According to r2SCAN+rVV10, the band of the O-H stretch of OH bonded to Al (one mode per cell) at the reacting site after the step O-H* + HfCl4 → O-HfCl3* + HCl on AlN(10-10) fully covered with Al–OH and N–H groups (one adsorbate per top-layer Al or N) (0.9 nm² surface cell) (remark: the product may have lower forms) has a harmonic frequency of 3820 1/cm, a Morse-corrected vibrational frequency of 3630 1/cm and a harmonic freq. (deuterated, H → D) of 2783 1/cm.
According to harmonic transition-state theory on rev-vdW-DF2, the reaction H2O* + O* → 2 OH* on Al-terminated D023-ZrAl3(110) (remark: this method missed its lab check on barriers; the barrier may be too low, as DFT didn't follow the whole path) has a log10 of the forward rate constant in site⁻¹ s⁻¹ at 200 °C and unit coverages of 11.1, a log10 of the forward rate constant in site⁻¹ s⁻¹ at 300 °C and unit coverages of 11.3, a log10 of the forward rate constant in site⁻¹ s⁻¹ at 400 °C and unit coverages of 11.3 and a lg(k<sub>rev</sub>/s⁻¹) at 300 °C, site-normalised, unit coverages of 4.3.
At the r2SCAN+rVV10 level, the reaction Si-CH3 + H2S → Si-SH + CH4 of one molecule with one Si-CH3 bond in Si<sub>27</sub>C<sub>18</sub>O<sub>45</sub>H<sub>54</sub> model of porous organosilicate glass (SiCOH) with two methyls for every three silicon atoms (in the cleavage product of one 1.84 Å bond selected for a low-lying TS, attacked Si originally coordinated to 3 O and 1 C, departing C to 3 H and 1 Si at 111°, 111° and 111° relative to that bond) (remark: the glass is a bond-switching model) shows a distance between the attacked Si and the S of the molecule of 2.13 Å.
At the PW6B95-D3(BJ)//ωB97X-D3(BJ) level, the gas-phase oxidative addition Rh(MeCp) + CH3CH2I → Rh(C2H5)(MeCp)I (remark: the same calculation in ωB97M-V missed its lab check on transition metals' reaction enthalpies) shows a 298 K reaction enthalpy of -260.1 kJ/mol.
At the PBEsol on r2SCAN geometries level, Sc diffusion by exchange with a vacancy in cubic ruthenium silicide (RuSi) (space group Pm-3m) (substitutional on the Si site, paired with V_Si) (remark: the same calculation in r2SCAN missed its lab check) shows an activation energy of diffusion at a fixed vacancy concentration of 3.36 eV.
According to r2SCAN + T-matrix and Boltzmann transport, interstitial N in wurtzite ZnO (space group P63mc) (charge +1, 2 unpaired electrons, no free-carrier scattering, 1e20 defects/cm³, averaged over directions) (remark: this method missed its lab check on dopants that give free carriers; the defect's scattering is probably a little low; leaves out scattering by the defect's spin or reorientation; rough, as an atom is too loosely held to be harmonic) has a κ<sub>lat</sub> at room temperature with boundary scattering (L = 20 nm) of 9.23 W/m-K, a κ<sub>lat</sub> at room temperature with boundary scattering (L = 100 nm) of 16.7 W/m-K and a κ<sub>lat</sub> at room temperature with boundary scattering (L = 1000 nm) of 26.2 W/m-K.
At the r2SCAN+rVV10 level, a single Zn adatom on bare GaAs(110) shows a minimum adatom–Ga distance in the ground-state adsorption geometry of 2.45 Å, an adsorption height at the most stable site, measured from the clean surface's topmost atom of 0.76 Å, a net Bader charge at the lowest-energy adsorption site of 0.26 e and an unsigned Hirshfeld spin moment of the adatom in its ground-state adsorption site of 0.00 μ_B.
At the r2SCAN+rVV10//rev-vdW-DF2 level, dissociation of adsorbed CoCl<sub>2</sub> into CoCl* and Cl* on the Al/Co-terminated (110) surface of CoAl at a Cl precoverage of 6.6 nm⁻² (supercell area of 0.91 nm²) (remark: this method puts whole depositions too far uphill; the energy of spin polarization is rev-vdW-DF2's; the slab's lower magnetic state isn't used; may be off by tenths of an eV, from the treatment of spin) shows an energy of reaction with all species adsorbed separately of 0.39 eV.
At the HSE06 on r2SCAN geometries level, a Ga atom (neighbours O at 1.83, 1.84 and 1.88 Å; H at 1.60 Å; nearest metal Ga at 3.10 Å; 1.6 Å from the defect) at an O vacancy holding one H (charge 0; as H on metal; the missing O was bonded to 2 In and 2 Ga; nearest metals Ga at 1.9 Å, Ga at 2.1 Å, In at 2.2 Å, In at 2.6 Å and Ga at 3.4 Å) in a-In-Ga-O (cation ratio In:Ga = 2:1) (remark: not checked against measurements; a learned potential made the glass; the structure isn't a minimum in HSE06; it may ionize in a larger cell; this method's Ga and In couplings were 30 to 70% too small in two measured radicals; the isotropic part lacks core polarization; this form is never the stable one in HSE06) shows a Ga-69 isotropic HFCC of 343 MHz, a smallest-magnitude principal value of the ⁶⁹Ga hyperfine tensor of 328 MHz, a principal ⁶⁹Ga hyperfine coupling constant of intermediate magnitude of 329 MHz and a ⁶⁹Ga hyperfine coupling A<sub>zz</sub> (largest-magnitude principal value) of 373 MHz.
According to r2SCAN+rVV10, a shorted capacitor of polar (Pca21) Hf0.5Zr0.5O2 (111) between Ru(0001) electrodes (6 cation planes thick, ordered alloy, hcp Ru strained to fit the film, abrupt single-domain model, polarization counted from cubic fluorite, polarized from bottom to top, with one added O atom just above cation plane 4 from the bottom (by its place in the cubic fluorite), one per 45 Å², neutral cell, planes counted from the interface that the polarization points away from) (remark: not checked against measurements; the added atom left the layer that it was put in) has a local band energy relative to E<sub>F</sub> in cation plane 1, with the defect minus without of 0.05 eV, a local band energy relative to E<sub>F</sub> in cation plane 2, with the defect minus without of 0.11 eV, a local band energy relative to E<sub>F</sub> in cation plane 3, with the defect minus without of 0.19 eV, a local band energy relative to E<sub>F</sub> in cation plane 4, with the defect minus without of 0.23 eV, a local band energy relative to E<sub>F</sub> in cation plane 5, with the defect minus without of 0.19 eV and a local band energy relative to E<sub>F</sub> in cation plane 6, with the defect minus without of 0.06 eV.
At the DFT (r2SCAN) level, an In atom (bonded to 5 O and 1 H; to 5 O without the defect; 2.18 Å from the defect) at an O vacancy with one H 2.5 Å away (charge -1; as H on metal; the missing O was bonded to 3 In; the metals nearest to the vacant site are In at 1.7 Å, In at 2.0 Å, In at 2.5 Å, In at 3.3 Å and In at 4.0 Å) in a-In<sub>2</sub>O<sub>3</sub> (remark: not checked against measurements; a learned potential made the glass; it may ionize in a larger cell; metals trap two of the electrons, and in HSE06 such forms are almost never as stable as charge +1; without the cell's charged background, about 0.2 eV higher per unit of positive charge; with the core hole its sign may differ) shows an initial-state chemical shift of the In 1s binding energy from its mean in the defect-free film of -0.06 eV and an initial-state indium 1s core-electron binding energy minus that of the same atom without the defect of 0.10 eV.
At the hybrid DFT (HSE06) level, a Ga DB (Sb_2O back-bonded) near Al<sub>2</sub>O<sub>3</sub>/GaSb(001) with Ga termination (0.2 Å into the GaSb from interface 1, the upper cation-terminated (001) face of GaSb against Al2O3, total charge +1, reaction: Ga-H + H on an anion → bare Ga + H2) (remark: one path at one site in one model; the reactants have a lower arrangement; not checked against measurements) shows an initial-state energy relative to an isolated neutral dangling bond, gas-phase H<sub>2</sub> and a hole at the valence-band maximum of GaSb of -0.20 eV.
According to DFT (r2SCAN), amorphous Ti<sub>42</sub>Si<sub>8</sub>N<sub>50</sub> with one Ti atom replaced by Sb (arithmetic mean over sites) (remark: a learned potential made the glass) has a Bader partial charge of antimony of 0.73 e, a Bader region volume of the Sb atom of 20.4 Å³, a magnetic moment of Sb of 0 μ_B and a first-neighbour distance of the Sb atom of 2.13 Å.
At the DFT (r2SCAN) level, Nb on Al's site in InAlP2 (space group P-4m2) shows a Bader charge of the Nb atom in charge state +2 of 1.62 e, a Bader charge of the Nb atom in charge state +1 of 1.50 e, a Bader charge of the Nb atom in charge state 0 of 1.35 e and a Bader charge of the Nb atom in charge state -1 of 1.19 e.
According to r2SCAN+rVV10, a C atom (bonded to O and Co; one of 2 alike) of intact adsorbed CoCp(CO)2 on hydroxylated m-ZrO<sub>2</sub>(-111) slab with 4.5 bridge-bonded OH per nm² of surface (θ = 0.75 nm⁻²) has a d(C–O) of 1.15 Å, a d(C–Co) of 1.71 Å and a z coordinate relative to the highest non-hydrogen atom of the slab without adsorbate of 1.6 Å.
According to r2SCAN ΔSCF on r2SCAN+rVV10 geometries, a Br atom (bonded to 3 Pt of the surface) of reacted HBr (split into Br (on Pt) and H (on Pt)) on bare Pt(111) (coverage 0.94 per nm²) (remark: other products may be lower) has a Br 3d5/2 binding energy (referenced to the Fermi level, calibrated to one measured line) of 68.94 eV.
At the DFT (r2SCAN) level, a single Sc atom inserted into an amorphous SiN:H network with 20 at.% H (charge state q = +2, electron chemical potential at midgap, average over the cells' most stable sites) (remark: not checked against measurements; the glass is a bond-switching model; the guest binds to a flaw of the glass in some cells) shows a solution energy with respect to elemental bulk Sc of 0.04 eV and a solution energy relative to a free Sc atom of -3.97 eV.
According to G0W0@ωB97X-D3(BJ)//ωB97X-D3(BJ), gaseous Mo(CO) (name: carbonylmolybdenum) (remark: not checked against measurements) has a BE of occupied level 1 (levels counted from the highest, degeneracies grouped) of 6.5 eV, a BE of occupied level 2 (levels counted from the highest, degeneracies grouped) of 7.4 eV, a BE of occupied level 3 (levels counted from the highest, degeneracies grouped) of 7.9 eV, a BE of occupied level 4 (levels counted from the highest, degeneracies grouped) of 8.0 eV, a BE of occupied level 5 (levels counted from the highest, degeneracies grouped) of 8.5 eV and a BE of occupied level 6 (levels counted from the highest, degeneracies grouped) of 14.0 eV.
According to DFT (r2SCAN), a Ga atom (bonded to 4 O at 1.79 to 1.89 Å) in a-Ga-Zn-O (cation ratio Ga:Zn = 2:1) (no defects, quench #4) (remark: such values missed their lab check; a learned potential made the glass; the sign means little, as η is near 1) has a ⁷¹Ga quadrupolar coupling constant C_Q of -15.0 MHz and a η<sub>Q</sub> of 0.96.
According to r2SCAN on r2SCAN+rVV10 geometries, a surface W atom (bonded to 10 W, and to 2 C of the adsorbate; 0.2 Å above the adsorbate-free surface's top heavy atom; one of 2 alike) beside intact adsorbed MgCp2 on bare W(110) (coverage 0.88 per nm²) (remark: partly dissociated, with a bond stretched by over 18%) has a W Bader charge (ground state) of 0.32 e and a final-state Bader charge of W, including the core-hole charge of -0.27 e.
According to RPBE, diffusion of the interstitial O along the (114)[1-10] symmetric tilt grain boundary in C11b MoSi2 (remark: not checked against measurements) has a segregation energy relative to the same defect in bulk MoSi<sub>2</sub> (negative = favourable) of -2.51 eV.
At the harmonic transition-state theory on RPBE//rev-vdW-DF2 level, the reaction Al(iPr-amd)(CH3)2* → Al(iPr-amd)(CH3)* + CH3* on Al-terminated NiAl(100) (iPr-amd: N,N'-diisopropylacetamidinate) shows a lg(k<sub>rev</sub>/s⁻¹) at 300 °C, site-normalised, unit coverages of -0.6 and a common logarithm of the reaction probability per molecule striking the surface from the gas at 300 °C of -15.3.
According to DFT (r2SCAN), an O atom (bonded to 3 Ga; to 2 Ga without the defect; 2.53 Å from the defect) at interstitial H (charge -1; as H on metal; nearest metals Ga at 1.5 Å, In at 2.5 Å, Ga at 2.8 Å, Ga at 2.9 Å and Ga at 3.2 Å) in amorphous In-Ga oxide (In:Ga = 1:5) (remark: not checked against measurements; a learned potential made the glass; usually not the lowest form at this charge; without the cell's charged background, about 0.2 eV higher per unit of positive charge; with the core hole its sign may differ) has an initial-state chemical shift of the O 1s binding energy from its mean in the defect-free film of -0.24 eV and an initial-state oxygen 1s core-electron binding energy minus that of the same atom without the defect of 0.11 eV.
At the optB88-vdW//rev-vdW-DF2 level, the decomposition of surface-bound CHCCHC to 2 surface-bound CHC fragments on the Ir(100) facet (remark: the same calculation in rev-vdW-DF2 missed its lab check) shows a forward activation barrier from the adsorbed reactant of 1.40 eV.